Computed values

| Compound | Symmetry | Case | Functional | Remark | Result |
|---|---|---|---|---|---|
| YZnAsO | R-3m | (11-20) face, 5.9 Å thick layer | SevenNet-0 (machine-learned potential) | - | surface energy per unit area 0.70 J m-2 |
| Ag₄SnSe₅ | - | (001)-cut slab, ca. 8 Å thick, outermost tin exchanged for zirconium | HSE | - | calculated band gap 0.00 eV |
| TaNbAu2 | Cmm2 | (010) surface, 8.4 Å film | optB88-vdW | - | calculated band gap 0.00 eV |
| ZrGaAl | Pnma | neutral Zr-on-Ga antisite, 24-atom cell | HSE | - | density of states within about 0.4 eV of the Fermi energy 0.342 states/eV per atom |
| YIr₃AlB | P6₃/mmc | - | GGA-PBEsol | - | calculated band gap 0.00 eV |
| Li2BaSiSSe3 | Cm | Cl substituting for Se (site 1 of 2), 1 in 12 | SOGGA | - | calculated energy gap between occupied and unoccupied states 0.317 eV |
| Ni7Zn | Fm-3m | Fe substituting for Ni (next to 12 Ni), 1 in 28 | GGA-PBEsol | - | density of states within about 0.4 eV of the Fermi energy 1.250 states/eV per atom; spin polarization near the Fermi level -41.51 %; total magnetization of the cell 15.02 μ_B; maximum local spin moment 2.622 μ_B |
| MgZrRhIn | F-43m | (110) face, 7.0 Å thick layer | MS-B86bl | doubtful: it includes the strain energy of another functional's geometry | surface energy per unit area 1.40 J m-2 |
| ZrTa₅Al₂C₄ | P-3m1 | Hf_Ta defect (site 3 of 3), site fraction 1/20 | r²SCAN | doubtful | substitutional energy -0.79 eV |
| Sn₂S₃Te | P3m1 | Ge_Sn defect (next to 3 S and 3 Te), site fraction 1/8 | LDA | doubtful: it includes the strain energy of another functional's geometry | substitutional energy 0.42 eV |
| Mg5Sb | Cmmm | (100) surface, 4.4 Å film | r²SCAN | - | density of states within about 0.2 eV of the Fermi energy 0.516 states/eV per atom |
| KLi₂As | Pmmn | (010) face, 9.9 Å thick layer | TASK | doubtful | calculated band gap 2.49 eV |